Q: What does r²SCAN give for intermetallic PtAu (P63/mmc)?
A: The phonon resistivity ρ_ph perpendicular to c at T = 300 K is 5.814 micro-ohm cm, the phonon-limited electrical resistivity ρ_c at 300 K is 5.475 micro-ohm cm, the electron-phonon coupling strength λ is 0.262 and the electron mean free path at 300 K is 17.52 nm.
Measurements on Au0.5Pt0.5 (alloy) find a resistivity of 43.5 μΩ cm (quenched single-phase solid solution, approximate maximum near 50% Au).

Q: What does PBEsol+DMFT give for WRu2Zn (Fm-3m) (at 7.5 GPa)?
A: The maximum dynamically screened moment of a d shell in the paramagnetic state is 0.019 μB, the largest unscreened (instantaneous) d-shell local moment is 1.455 μB and the quasi-particle mass in units of the bare band mass is 1.063.

Task: estimate the r²SCAN result for intermetallic Rb2K2CdBi2 (R-3m).
Answer: ΔH_f -0.49 eV/atom

Q: What does GGA-PBEsol give for Al8PAs6Sb (R3m)?
A: The ΔH_f is -0.39 eV/atom.

Task: estimate the BEEF-vdW result for yttrium cobalt carbide (YCoC) (P42/mmc).
Answer: density of electronic states g(E) within roughly 0.4 eV on either side of the Fermi level 0.660 states/eV per atom, near-E_F spin polarization -31.10 % and maximum local spin moment 0.536 μB

Task: estimate the r²SCAN result for tin zinc selenide (Sn4ZnSe5) (I4).
Answer: computed energy gap 0.46 eV

Task: estimate the WC result for TiTa3 (P4/nmm) (on the lattice of TiV3).
Answer: density of electronic states g(E) within roughly 0.2 eV on either side of the Fermi level 1.272 states/eV per atom

Q: What does r²SCAN give for W2RuPt3Ni2 (Fmmm)?
A: The ρ is 17.42 g/cm3, the mean nearest-neighbor separation is 2.666 Å, the a-axis lattice constant is 7.538 Å, the unit-cell parameter b is 7.543 Å, the c lattice constant is 7.857 Å and the average distance between Ru and its 12 nearest neighbours is 2.704 Å.

Task: estimate the PET-OMat-S (machine-learned potential) result for intermetallic CaMg6Sc (P-6m2).
Answer: C44 18.46 GPa, Voigt-Reuss-Hill Poisson ratio ν_VRH 0.280, longitudinal wave velocity of the polycrystalline aggregate 5.449 km/s, polycrystalline shear wave velocity 3.010 km/s and θ_D from the mean sound velocity 343.3 K

Q: What does PET-MAD-S 1.6 (machine-learned potential) give for TiSn3S6Se2 (R-3m)?
A: The C44 is 26.87 GPa, the Voigt-Reuss-Hill Poisson ratio ν_VRH is 0.258, the longitudinal wave velocity of the polycrystalline aggregate is 4.296 km/s, the polycrystalline shear wave velocity is 2.453 km/s and the θ_D from the mean sound velocity is 282.4 K.

Q: What does optB88-vdW give for In2SeI4 (I4/mmm)?
A: The θ_D from the mean sound velocity is 113.3 K.

Q: What does HSE give for ordered Sn0.5Si0.5O2 (I-4) (P = 2.5 GPa)?
A: The computed energy gap is 5.25 eV.